Q: What does r²SCAN give for Zn3PbTe4 (space group P6_3mc)?
A: The formation energy is -0.4 eV per atom.

Task: estimate the r²SCAN result for Ga6P2NAs3 (space group P31m) (remark: doubtful: it includes the strain energy of another functional's geometry).
Answer: formation energy -0.4 eV per atom

Task: estimate the AM05 result for ordered Sc0.5In0.25Al0.25N (space group C2/m) (remark: doubtful: it includes the strain energy of another functional's geometry).
Answer: formation energy -1.1 eV per atom

Q: What does MACE-MPA-0 (machine-learned potential) give for Co3Pt3Cu2 (space group R3m)?
A: The formation energy is 0.0 eV per atom.

Task: estimate the AM05 result for Ti3Mo3CN5 (space group P3m1) (remark: doubtful: it includes the strain energy of another functional's geometry).
Answer: formation energy -1.1 eV per atom

Q: What does GGA-PBEsol give for NaLiZrMoO6 (space group R3)?
A: The formation energy is -2.5 eV per atom.

Q: What does MACE-MPA-0 (machine-learned potential) give for LiAl7 (space group P-6m2)?
A: The formation energy is 0.0 eV per atom.

Q: What does revPBE give for Ru2PtNiAl4 (space group P4/mmm) (remark: doubtful: it includes the strain energy of another functional's geometry)?
A: The formation energy is -0.8 eV per atom.

Q: What does SevenNet-l3i5 (machine-learned potential) give for Mo3Al (space group Fm-3m)?
A: The formation energy is -0.1 eV per atom.

Q: What does r²SCAN give for ordered In0.5Ga0.25Al0.25As (space group Cm)?
A: The formation energy is -0.5 eV per atom.

Task: estimate the GGA-PBE result for TiZn (space group R-3m).
Answer: formation energy 0.0 eV per atom

Task: estimate the r²SCAN result for In2GaTe3 (space group Immm).
Answer: formation energy -0.3 eV per atom

Task: estimate the SevenNet-0 (machine-learned potential) result for Mg3ZnO4 (space group Pm-3m).
Answer: formation energy -2.4 eV per atom

Q: What does RPBE give for Si3GeSn2 (space group Cm) (remark: doubtful: it includes the strain energy of another functional's geometry)?
A: The formation energy is 0.1 eV per atom.

Experiment gives MoC (simple hexagonal, P-6m2) a formation enthalpy of -8.4 kJ/mol (298 K).
Task: estimate the r²SCAN result for delta-MoC.
Answer: formation energy 0.1 eV per atom

Task: estimate the PET-MAD-S 1.6+D3(BJ) (machine-learned potential) result for In3PAsSb (space group Imm2).
Answer: formation energy -0.3 eV per atom

Q: What does optB88-vdW give for Zr4Al2CN (space group P-3m1) (remark: doubtful: it includes the strain energy of another functional's geometry)?
A: The formation energy is -1.0 eV per atom.

Task: estimate the PBE+U result for ErGdNiSb2 (space group P6_3mc).
Answer: formation energy -1.0 eV per atom

Q: What does GGA-PBE give for NaBiRu2O6 (space group P4/mmm)?
A: The formation energy is -1.0 eV per atom.

Q: What does PET-OMat-S (machine-learned potential) give for AgAlTe2 (space group P-3m1)?
A: The formation energy is -0.2 eV per atom.

Q: What does rev-vdW-DF2 give for MnFeSe2 (space group P-4m2)?
A: The formation energy is -0.3 eV per atom.

Task: estimate the GGA-PBE result for ordered Ta0.5Nb0.5Co3 (space group P4/mmm) (remark: doubtful: it includes the strain energy of another functional's geometry).
Answer: formation energy -0.2 eV per atom

Task: estimate the WC result for InAlSe3 (space group Cm) (remark: doubtful: it includes the strain energy of another functional's geometry).
Answer: formation energy -0.6 eV per atom

Q: What does GGA-PBEsol give for In2GaSb3 (space group P3m1)?
A: The formation energy is -0.1 eV per atom.

Task: estimate the r²SCAN result for YNbB4 (space group Pmmm) (remark: doubtful: it includes the strain energy of another functional's geometry).
Answer: formation energy -0.7 eV per atom

Q: What does LDA give for NiAgCu2 (space group P2)?
A: The formation energy is 0.1 eV per atom.

Task: estimate the PET-MAD-S 1.6 (machine-learned potential) result for Al3B3N5P (space group Cm).
Answer: formation energy -0.9 eV per atom

Q: What does LDA give for TaTi2C2Si (space group P3m1) (remark: doubtful: it includes the strain energy of another functional's geometry)?
A: The formation energy is -0.9 eV per atom.

Task: estimate the GGA-PBEsol result for ordered Mg0.5Zn0.5SnO3 (space group R3) (remark: doubtful: it includes the strain energy of another functional's geometry).
Answer: formation energy -1.9 eV per atom

Q: What does SevenNet-0 (machine-learned potential) give for NiCuSn2 (space group Pnnm)?
A: The formation energy is -0.2 eV per atom.

Q: What does PET-MAD-S 1.6+D3(BJ) (machine-learned potential) give for Al3PAs2 (space group Cc)?
A: The formation energy is -0.6 eV per atom.

Task: estimate the PET-OMat-S (machine-learned potential) result for CrFePt2 (space group P4/mmm).
Answer: formation energy -0.2 eV per atom